Simulation summary

hexagonal La<sub>2</sub>O<sub>3</sub>, Bi<sub>La</sub> defect, M<sub>tot</sub> = 0 μ_B at q = +2, M<sub>tot</sub> = 1 μ_B at q = +1 | HSE06 hybrid DFT (remark: one charge is never the lowest (negative U); one vibration describes it poorly; the host also self-traps holes; such barriers missed their lab check, and real ones can be far lower) | classical thermal barrier for hole capture from the 1D configuration-coordinate model, starting charge state +1: 0.00 eV | Marcus hole-capture barrier, q = +1: 0.01 eV
RuO<sub>2</sub> (P4<sub>2</sub>/mnm), interstitial Ar diffusion | PBEsol on rescaled r2SCAN geometries (remark: not checked against measurements; run without spin, though r2SCAN would give the crystal moments; the small cell strains the interstitial, raising its energy; reaching this path from the most stable site may cost more) | activation energy for migration along [001] neglecting zero-point energy: 0.57 eV | energy barrier for [001] diffusion with zero-point vibrational energy from r2SCAN: 0.56 eV
bare TiN(100) surface, ordered monolayer of the thiol C6H5F9S (R-SH → RS* + ½ H2, R = 1H,1H,2H,2H-perfluorohexyl) | BEEF-vdW on rev-vdW-DF2 geometries (remark: not checked against measurements; a small difference, which magnifies errors) | reaction energy per additional molecule as coverage goes from 2.80 to 3.20 nm⁻² (negative if favourable): -1.1 eV | reaction energy per additional molecule as coverage goes from 3.20 to 3.74 nm⁻² (negative if favourable): -1.5 eV
NH<sub>2</sub>/NH-terminated β-Si<sub>3</sub>N<sub>4</sub>(10-10) (4.5 NH<sub>2</sub> nm⁻², 4.5 NH nm⁻²), band of the bend of NH bonded to two Si (2 modes per cell) at the reacting site before the step N-H* + Hf(NMe2)4 → N-Hf(NMe2)3* + HNMe2, computational cell 1.3 nm² in area | GGA-PBEsol (remark: not checked against measurements) | integrated IR absorption intensity per cell, polarised along the surface normal: 0.6 km/mol
amorphous In-Ga oxide (In:Ga = 2:1), In atom (bonded to 6 O; 3.94 Å from the defect) at an O vacancy holding two H (charge +2; as one H on metal and a hydroxyl; the missing O was bonded to 2 In and 2 Ga; nearest metals Ga at 1.9 Å, In at 2.2 Å, In at 2.3 Å, Ga at 3.3 Å and Ga at 3.5 Å) | HSE06 on r2SCAN geometries (remark: such values missed their lab check, which had only other elements; a learned potential made the glass) | ¹¹⁵In NMR quadrupolar coupling parameter C_Q: 317 MHz
clean Si(111)-2×2 with adatoms, band of the symmetric Ge-H stretch of GeH3 bonded to Si (2 modes per cell) at the reacting site after the step Ge2H6(g) → GeH3* + GeH3* (at an adatom and the nearest rest atom (bare Si and bare Si)), computational cell 1.5 nm² in area | GGA-PBEsol (remark: the product may have lower forms) | average length of the stretching bonds: 1.538 Å
(111)-oriented AlN surface (F-43m), stepped slab, thickness 20.2 Å, in-plane cell 6.18 Å × 6.18 Å, cell angle 60° | r2SCAN meta-GGA (remark: may depend on the slab's thickness; may be a surface state) | IP (minimum of 2 distinct values): 4.08 eV | larger of the 2 distinct ionization energies: 5.01 eV
NiSi<sub>2</sub> (Fm-3m), interstitial F diffusion, at 1 bar F<sub>2</sub>, assuming a dilute solution and no compound formation | RPBE + harmonic transition-state theory on rescaled r2SCAN geometries and vibrations (remark: not checked against measurements) | log10 permeability in atoms/(m·s) at 100 °C: 6.8 | log10 permeability in atoms/(m·s) at 400 °C: 12.0 | log10 permeability in atoms/(m·s) at 800 °C: 14.5